{"compound": "Si3C2Ge", "space_group": "I-4m2, tetragonal", "system": "(1 0 0) facet, 6.5 Å thick film", "method": "GGA-PBEsol", "surface energy [J/m2]": 1.36}
{"compound": "CrB-type nickel monoboride", "system": "(0 0 1) facet, 5.9 Å thick film", "method": "SevenNet-0 (machine-learned potential)", "surface energy [J/m2]": 1.91}